## Ca2O4Sn (Pnma)
DFT (PBEsol) results
remark: without LO-TO splitting
ω_max(Γ): 663 cm⁻¹

## Ga2Se6Zn3 (R3)
DFT (r2SCAN) results
remark: without LO-TO splitting
ω_max(Γ): 249 cm⁻¹

## ScPtRhIn (F-43m)
DFT (r2SCAN) results
remark: without LO-TO splitting
ω_max(Γ): 228 cm⁻¹

## Rh2Ta5 (I4/mmm)
DFT (r2SCAN) results
remark: without LO-TO splitting
ω_max(Γ): 197 cm⁻¹